Computed values

LAK run on Y2Ni2Sn (Immm, no. 71), r2SCAN-optimized geometry with lattice parameters a < b < c finished: ρ₀λ product along a (constant mean free path approximation) = 12.7 ×10⁻¹⁶ Ω m², resistivity–mean free path product for transport along b, constant-λ approximation = 24.0 ×10⁻¹⁶ Ω m², c-axis ρ₀λ figure of merit in the constant-mean-free-path approximation = 13.3 ×10⁻¹⁶ Ω m², ρλ product (constant mean free path, from the direction-averaged conductivity) = 15.3 ×10⁻¹⁶ Ω m²
PBEsol run on Ca2SnGe2 (P4/mbm, no. 127), geometry optimized at the r²SCAN level finished: ρ₀λ product along a (constant mean free path approximation) = 17.1 ×10⁻¹⁶ Ω m², c-axis ρ₀λ figure of merit in the constant-mean-free-path approximation = 24.1 ×10⁻¹⁶ Ω m², ρλ product (constant mean free path, from the direction-averaged conductivity) = 18.9 ×10⁻¹⁶ Ω m²
PBEsol run on L12 TaRh3 (Pm-3m, no. 221), geometry optimized at the r²SCAN level finished: resistivity–mean free path product, constant-λ approximation = 9.79 ×10⁻¹⁶ Ω m²
r2SCAN run on Rb3Cu8Se6 (C2/m, no. 12), relaxed using the r2SCAN functional, b the shortest axis and a the longest finished: ρλ product (constant mean free path, from the direction-averaged conductivity) = 54.3 ×10⁻¹⁶ Ω m²